formula, space group, case, theory, remark, maximum host-atom displacement [Å]
NbMoSe4, P-3m1, "neutral H interstitial, 36-atom cell", PBE+D3(BJ), doubtful: the cell's symmetry or starting geometry may have kept it from a lower structure, 0.085
PtTe, R3̄m, "neutral native Pt interstitial (Ptᵢ), 28-atom cell", DFT (PBE), -, 0.098